Computed values

Q: What does HISS + transition-state theory with r2SCAN prefactors give for hydrogen interstitial (H_i) in amorphous InGaZnO4 (simulation cell of 168 atoms, sample ID 5) (remark: a learned potential made the glass; the activation energy is too high, to judge by measurements; the highest saddle's energy is only estimated)?
A: The activation energy for defect diffusion (charge +1, 100–400 °C) is 1.20 eV and the log₁₀(D₀ / cm² s⁻¹) for charge state +1, 100–400 °C is -2.0.

Task: estimate the r2SCAN+rVV10 result for a surface Ge atom (bonded to H and 3 Si; 0.4 Å below the adsorbate-free surface's top heavy atom) beside reacted HCl (split into Cl (on Si) and H (on Ge)) on adsorbate-free (100) surface of Si0.5Ge0.5 with p(2×2)-ordered tilted dimers (at a coverage of 0.82/nm²) (remark: one random arrangement of the alloy; other products may be lower).
Answer: length of the Ge–H bond 1.53 Å, shortest Ge–Si bond 2.41 Å and maximum Ge–Si bond length 2.45 Å

Task: estimate the transition-state theory on rev-vdW-DF2//r2SCAN+rVV10 result for TiCl4 adsorbed on a full inhibitor layer of acetic acid (bound by AcOH → C2H3O2* + ½ H2; 7.6 per nm²) on bare (0001) face of ruthenium (1.57 nm² slab cell, gas phase at 10 Pa) (remark: not checked against measurements; the adsorbed precursor is ionized, so this holds only at about one per cell; with estimated vibrations).
Answer: log₁₀ of the equilibrium fractional surface coverage of the undissociated molecule at 250 °C, reactions excluded -7.0

Task: estimate the rev-vdW-DF2 with HSE06 band edges result for Zr on Hf's site in 1T-HfS2 [P-3m1] (with the pure elements as reservoirs) (remark: not checked against measurements).
Answer: formation energy with the Fermi level at midgap -0.01 eV and ground-state defect charge for EF − EV = Eg/2 0.00 e

Task: estimate the HSE06 (partly with r2SCAN force constants) + T-matrix and Boltzmann transport result for F on C's site in C [Fd-3m] (charge +2, 1 unpaired electron, no free-carrier scattering) (remark: the same calculation in r2SCAN missed its lab check on dopants that give free carriers; leaves out scattering by the defect's spin or reorientation; rough, as it's largely extrapolated to long waves; from a small supercell, whose images affect the defect strongly).
Answer: phonon thermal conductivity at 300 K and a defect density of 1 × 10²¹ cm⁻³ 221 W/mK

Task: estimate the r2SCAN+rVV10 result for the reaction Si-H* + BuSH → Si-SBu* + H2 (BuSH = butanethiol) on Si(100)-(2×1), with one H on each dimer atom (1.18 nm² cell).
Answer: H-H separation at the saddle point (bond formed in the reaction) 1.17 Å, S–Si separation at the saddle point for the bond that forms 2.45 Å, dTS(Si–H) of the bond cleaved in the reaction 1.71 Å, dTS(S–H) of the bond cleaved in the reaction 1.52 Å and lower bound on the imaginary frequency of the transition state 1098 cm-1

Q: What does DFT-LDA give for lanthanum- and aluminum-doped Pca2_1 HfO2 with the two dopants on 6.25% and 6.25% of the cation sites respectively and 3.12% of the O sites vacant for charge compensation (zero stress, single Hf28La2Al2O62 SQS, lowest-energy unconstrained switching path found, 32 f.u. reversed) (remark: not checked against measurements; the polar phase is strongly distorted; the path passes a structure below both polar states)?
A: The ferroelectric switching energy barrier is 13.4 meV per formula unit.

Task: estimate the RPBE//rev-vdW-DF2 result for the reaction NH2* + O* → NH* + OH* on N/Ti-terminated TiN(100).
Answer: energy barrier measured from the isolated adsorbed reactants 0.81 eV

Q: What does RPBE+D4 give for interstitial N at the coincidence interface of NiAl(110) with two sheets of graphene (one solute atom per 1.04 nm², matched at 9:20 surface cells, rotated by 30°, graphene strained by 0.8% and -1.2%) (remark: not checked against measurements; an idealized interface, with no sites tried inside the graphene)?
A: The ground-state-site segregation energy from an interstitial site in bulk NiAl (negative if energetically favourable) is -1.63 eV.

Q: What does DFT (PBEsol) give for Ba-doped anatase TiO2 with 2 Ba substituting for Ti and 2 oxygen vacancies per 8 formula units (energetically most favorable arrangement found, stress-free (P-1), referred to the ideal anatase cell with a ≤ b) (remark: the same calculation in r2SCAN+rVV10 missed its lab check; the anatase cell is probably only metastable)?
A: The soft-mode frequency ωs in the a direction is 32 cm-1, the ω_soft (E ∥ b) is 87 cm-1, the soft phonon frequency for polarization along c is 32 cm-1, the fraction of the a-axis ionic permittivity due to the soft mode is 0.10, the relative weight of the soft mode in the phonon part of the permittivity (E ∥ b) is 0.30 and the relative contribution of the soft mode to the lattice dielectric constant along c is 0.12.

Q: What does r2SCAN on r2SCAN+rVV10 geometries give for a free-standing (001) slab of monoclinic (P21/c) Hf0.5Zr0.5O2 with 2 cation layers (alternating Hf/Zr atomic layers, clean surfaces) (remark: not checked against measurements; it may have no barrier to the lower form; only metastable)?
A: The surface energy γ (mean of both faces) is 1.90 J m-2, the ΔE vs. bulk monoclinic (P21/c) is 1575.5 meV per cation and the absolute vacuum-level difference between the two surfaces is 0.10 eV.

Q: What does RPBE + transition-state theory with a kT/h prefactor give for a Si dangling bond (backed by three Si, a centre of the Pb family) near the interface of HfO2/SiO2 on Si(110) (0.9 Å into the Si from interface 1, the upper (110) face of Si against SiO2, total charge 0, reaction: Si• + H2 → Si-H + H) (remark: one path at one site in one model; the released atom ends up bonded, not free; the same calculation in HSE06 missed its lab check)?
A: The order of magnitude, log10(k/s⁻¹), of the forward rate with zero-point vibrational energy correction at 125 °C is -3.5, the order of magnitude, log10(k/s⁻¹), of the forward rate with zero-point vibrational energy correction at 400 °C is 3.4, the decadic logarithm of the ZPVE-corrected rate constant of the reverse reaction in s⁻¹ at 125 °C is 1.3 and the decadic logarithm of the ZPVE-corrected rate constant of the reverse reaction in s⁻¹ at 400 °C is 6.3.

Task: estimate the PBEsol ΔSCF on r2SCAN+rVV10 geometries result for a C atom (in C5HF6O2; bonded to O and 2 C; one of 2 alike) of reacted hexafluoroacetylacetone (enol) (split into C5HF6O2 (on Zr) and H (on O)) on clean monoclinic ZrO2(-111) surface (at a coverage of 0.75/nm²) (remark: its lab check passed, but had no case like this; other products may be lower; less sure, as electrons probably drifted into a level that the hole pulls down).
Answer: C 1s binding energy (referenced to the vacuum level of the adsorbate-free surface, calibrated to one measured line) 292.80 eV

Task: estimate the r2SCAN+rVV10//rev-vdW-DF2 result for γ-N3Nb4 [#139] (remark: not checked against measurements).
Answer: enthalpy of formation -1.20 eV per atom

Task: estimate the RPBE on rescaled PBEsol geometries result for a free-standing 0.74 nm thick (11-20) film of Co [P63/mmc] (6 atomic layers).
Answer: maximum atomic magnetic moment 1.91 Bohr magnetons, lowest signed atom-resolved magnetic moment (positive along the largest moment) 1.66 Bohr magnetons and sum of local magnetic moments per 12-atom cell 21.08 Bohr magnetons

Q: What does rev-vdW-DF2 give for the reaction SiCl2N(CH3)2* → N(CH3)2* + SiCl2* on Co/Si-terminated CoSi(100) (remark: not checked against measurements)?
A: The surface reaction energy ΔE, each adsorbate in its own cell is 0.47 eV.

Q: What does transition-state theory on r2SCAN+rVV10 give for the reaction O-H* + Mo(PhEt)2 → O-Mo(PhEt)(PhEt·H)* (Mo(PhEt)2 = bis(ethylbenzene)molybdenum) at a full inhibitor layer of ethanol (bound by EtOH + OH* → C2H5O* + H2O; 5.4 per nm²), less one molecule per cell, on amorphous Al2O3 with 7.2 OH per nm² (1.11 nm² cell, gas at 10 Pa) (remark: not checked against measurements; a spectator ligand has slipped on or left its metal; an unconfirmed saddle; crowded by its periodic images; one patch of a glass that a learned potential made; the slab has a lower form; with estimated vibrations)?
A: The log10 of the prefactor of the reaction from the adsorbed state in s⁻¹ at 250 °C is 12.2 and the log k (base 10, k in s⁻¹) for the surface reaction from the adsorbed state at 250 °C is -12.0.

Q: What does r2SCAN+rVV10 give for Pd single atom + V_Te(top) + V_Te(bottom), same column, in free-standing 1H-MoTe2 monolayer (initial adsorption site, periodic layer of 61 atoms per supercell)?
A: The HOMO energy relative to the vacuum level on the atom's side is -5.00 eV and the lowest unoccupied eigenvalue aligned to the electrostatic vacuum potential on the atom's side is -3.92 eV.

Task: estimate the optB88-vdW//rev-vdW-DF2 result for CH3CH2CH* → CH3CH2C* + H* on Rh(211) (remark: not checked against measurements).
Answer: surface reaction energy ΔE, each adsorbate in its own cell -0.50 eV

Task: estimate the ωB97X-D3(BJ) result for gaseous LaCl2Br⁺ (doublet, cation of: bromodichlorolanthanum).
Answer: Hirshfeld charge of the lanthanum atom 1.17 e, lowest Hirshfeld partial charge on any Cl atom -0.20 e, most positive stockholder (Hirshfeld) charge of any Cl atom -0.07 e, Hirshfeld charge of the bromine atom 0.10 e, Hirshfeld spin on La 0.01 and min. Hirshfeld spin on one Cl atom 0.00

Task: estimate the DFT-LDA result for wurtzite AlN alloyed with Ca and Ti at 8.33% and 8.33% of the cation sites, respectively ((0001) thin film under +1% biaxial strain, one quasirandom Al40Ca4Ti4N48 supercell) (remark: the same calculation in r2SCAN+rVV10 missed its lab check).
Answer: high-frequency relative permittivity ε∞ perpendicular to c 5.10 and ε∞ parallel to c 5.42

Task: estimate the HSE06 hybrid DFT result for a Si dangling bond (backed by two Si and one Ge, a model of the Pb1 centre) near the interface of SiO2 on strained Si0.75Ge0.25(001), lattice-matched in-plane to Si (within Si0.75Ge0.25, 1.0 Å from interface no. 1) (remark: one site in one model).
Answer: net magnetic moment (spin only) in charge state +1 0.00 Bohr magnetons, shortest bond length of the Si atom, to Si, charge state +1 2.284 Å and IAO atomic charge of Si for the defect in charge state +1 0.15 e

Q: What does r2SCAN meta-GGA give for the Σ3 (111)[1-10] symmetric tilt grain boundary in CsCl-type RhAl (remark: not checked against measurements)?
A: The grain boundary formation energy is 1.666 J m-2 and the ΔV/A is 0.40 Å.

Task: estimate the RPA@PBEsol//r2SCAN+rVV10 result for NH3 on unpassivated, bare W(110) (coverage 0.88 × 10¹⁴ cm⁻², molecular state) (remark: not checked against measurements).
Answer: electronic adsorption energy ΔE_ads, exothermic negative -1.17 eV